{"formula": "clean Si0.5Ge0.5(100)-p(2×2) with buckled dimers", "case": "surface Si atom (bonded to Si and 2 Ge, and to Cl of the adsorbate; 0.6 Å below the adsorbate-free surface's top heavy atom) beside intact adsorbed AlCl3, adsorbed at an areal density of 0.82/nm²", "xc": "r²SCAN on r²SCAN+rVV10 geometries", "remark": "one random arrangement of the alloy", "Si Bader charge (ground state) [e]": 0.39, "Bader charge of Si with the core hole (hole charge included) [e]": -0.34}
{"formula": "hydroxylated hexagonal La2O3(0001), with 10.0 OH per nm²", "case": "Si atom (in Cl3Si; bonded to 3 Cl, and to O of the surface) of reacted SiCl4 (split into Cl3Si (on O) and Cl (on La)), coverage 0.83 per nm²", "xc": "r²SCAN on r²SCAN+rVV10 geometries", "remark": "one of several forms of this termination; the surface is metastable, as it has a lower form; other products may be lower; a little less sure, as it converged slowly", "Bader charge of Si with the core hole (hole charge included) [e]": 2.63, "extra electrons in the adsorbate's Bader volumes with the core hole relative to the ground state (overestimate of charge transfer)": 0.31}
{"formula": "amorphous SiO2 between TaN(001) electrodes with 4.0 more O per nm²", "case": "Si atom (bonded to 3 O at 1.65 to 1.70 Å and 1 Si at 2.41 Å; 1.2 Å from the defect's centre; 5.1 Å into the amorphous SiO2 from the electrode's outer plane) at an O vacancy (3.9 Å into the amorphous SiO2 from the electrode's outer plane) in a stack", "xc": "r2SCAN", "remark": "one small model of the interface", "Si Bader charge (ground state) [e]": 2.37, "change in the atom's electron count on creating its core hole, for bands within about 1 eV of the Fermi level": 0.10}
{"formula": "Hf1 O4 Si1", "sg": "#141", "case": "fluorine–phosphorus defect pair (F_{O}–P_{Si}), net charge 0 e", "xc": "r2SCAN", "atoms-in-molecules (AIM) charge of one silicon atom 3.6 Å from the defect's center [e]": 3.15, "atoms-in-molecules (AIM) charge of one oxygen atom 3.7 Å from the defect's center [e]": -1.44, "O Bader charge averaged over 3 atoms located 3.8 Å from the center of the defect [e]": -1.47, "O Bader charge averaged over 2 atoms located 5.3 Å from the center of the defect [e]": -1.46, "atoms-in-molecules (AIM) charge of one hafnium atom 5.8 Å from the defect's center [e]": 2.73}
{"formula": "uncovered (111) face of palladium", "case": "Si atom (in H6NSi3; bonded to 2 H and N, and to 3 Pd of the surface; one of 3 alike) of reacted trisilylamine (split into H6NSi3 (on Pd) and 3 × H (on Pd)), adsorbed at an areal density of 0.95/nm²", "xc": "r²SCAN on r²SCAN+rVV10 geometries", "remark": "other products may be lower", "Si Bader charge (ground state) [e]": 2.32, "Bader charge of Si with the core hole (hole charge included) [e]": 1.31, "extra electrons in the adsorbate's Bader volumes with the core hole relative to the ground state (overestimate of charge transfer)": 1.30}
{"formula": "clean CoSi2(111) with the surface stacking sequence Si/Co/Si", "case": "surface Si atom (bonded to 3 Co and Si, and to Co of the adsorbate; 0.1 Å above the adsorbate-free surface's top heavy atom) beside intact adsorbed Co2(CO)8, adsorbed at an areal density of 0.91/nm²", "xc": "r²SCAN on r²SCAN+rVV10 geometries", "remark": "at best metastable, as a reacted form is lower", "Si Bader charge (ground state) [e]": 0.65, "Bader charge of Si with the core hole (hole charge included) [e]": -0.25}
{"formula": "4H-SiC", "sg": "P63mc", "case": "Sc on Si's site next to Si on C's site, 4H polytype, charge +3, on the Si site with 4 C at 1.88 to 1.89 Å and the C site with 4 Si at 1.89 Å, atom: Si with 4 C at 1.82 to 1.91 Å, 1 Sc at 2.30 Å and 3 Si at 2.40 to 2.44 Å, part of the defect", "xc": "r2SCAN", "net Bader charge on Si in the ground state [e]": 2.71}
{"formula": "B2 Zr1", "sg": "#191", "case": "interstitial silicon diffusion", "xc": "r2SCAN", "q_Bader(Si) at the transition state [e]": 1.31, "local magnetic moment on Si in the transition state [Bohr magnetons]": 0, "relaxation volume ΔV_rel at the transition state [Å^3]": 23.5, "nearest silicon-boron distance at the transition state [Å]": 1.76, "nearest silicon-zirconium distance at the transition state [Å]": 2.23}
{"formula": "pristine β-Si3N4(10-10)", "case": "surface Si atom (bonded to 3 N, and to C of the adsorbate; 0.3 Å above the adsorbate-free surface's top heavy atom) beside reacted aniline (split into C6H6N (on Si) and H (on N)), adsorbed at an areal density of 0.76/nm²", "xc": "r²SCAN on r²SCAN+rVV10 geometries", "remark": "other products may be lower", "Si Bader charge (ground state) [e]": 2.96, "Bader charge of Si with the core hole (hole charge included) [e]": 2.69}
{"formula": "hydroxylated monoclinic HfO2(-111), with 2.3 terminal OH and 2.3 bridging OH per nm²", "case": "Si atom (bonded to 2 F, and to O and Hf of the surface) of intact adsorbed SiF2, coverage 0.76 per nm²", "xc": "r²SCAN on r²SCAN+rVV10 geometries", "Si Bader charge (ground state) [e]": 1.84, "Bader charge of Si with the core hole (hole charge included) [e]": 2.14, "extra electrons in the adsorbate's Bader volumes with the core hole relative to the ground state (overestimate of charge transfer)": 0.46}
{"formula": "Si2N2O", "sg": "Cmc21", "case": "C on N's site next to N on O's site, charge +2, atom: Si with 3 N at 1.65 to 1.76 Å and 1 C at 1.80 Å, 1.8 Å from the defect", "xc": "r2SCAN", "net Bader charge on Si in the ground state [e]": 2.95, "Bader charge difference Δq of Si (defective minus pristine crystal) [e]": -0.18}
{"formula": "distorted form of the adsorbate-free c-TaN(100) surface", "case": "Si atom (bonded to 2 H and 2 N, and to N of the surface) of intact adsorbed SiH2(NEt2)2, adsorbed at an areal density of 0.65/nm²", "xc": "r²SCAN on r²SCAN+rVV10 geometries", "remark": "the thin slab distorts; the surface is metastable, as it has a lower form", "Si Bader charge (ground state) [e]": 2.88, "Bader charge of Si with the core hole (hole charge included) [e]": 2.28, "extra electrons in the adsorbate's Bader volumes with the core hole relative to the ground state (overestimate of charge transfer)": 0.76}